Calculated properties

- HfO2 in #29, Ru_i: DD-RSH-CAM (remark: a lower state may be missing; less sure for a partly filled d or f shell; the carriers may be the host's own; a charge may not be stable; this method missed its lab check) transition level above valence band (+5/+4) 1.00 eV, transition level below conduction band (+5/+4) 6.10 eV